crystal; system; method; remark; result
gaseous SnH3(iPr); name: trihydrido(isopropyl)tin; ωB97M-V//ωB97X-D3(BJ); the ion is at best metastable; "H 1s share of the extra electron's orbital in the relaxed anion 42 %; Sn 5p share of the extra electron's orbital in the relaxed anion 36 %; Sn 5s share of the extra electron's orbital in the relaxed anion 15 %; share of the extra electron's orbital in the relaxed anion that lies outside the free atoms' occupied shells 8 %; root-mean-square radius of the extra electron's orbital in the relaxed anion 2.3 Å"
gaseous HfF4(AsH3); name: (arsine)tetrafluorohafnium; ωB97M-V//ωB97X-D3(BJ); -; "H 1s share of the extra electron's orbital in the relaxed anion 27 %; Hf 5d share of the extra electron's orbital in the relaxed anion 25 %; As 4p share of the extra electron's orbital in the relaxed anion 17 %; Hf 6s share of the extra electron's orbital in the relaxed anion 10 %; share of the extra electron's orbital in the relaxed anion that lies outside the free atoms' occupied shells 14 %; root-mean-square radius of the extra electron's orbital in the relaxed anion 2.4 Å"
gaseous c-Si5H10; name: cyclopentasilane; ωB97M-V//ωB97X-D3(BJ); -; "H 1s share of the extra electron's orbital in the relaxed anion 42 %; Si 3p share of the extra electron's orbital in the relaxed anion 34 %; share of the extra electron's orbital in the relaxed anion that lies outside the free atoms' occupied shells 23 %; root-mean-square radius of the extra electron's orbital in the relaxed anion 2.6 Å"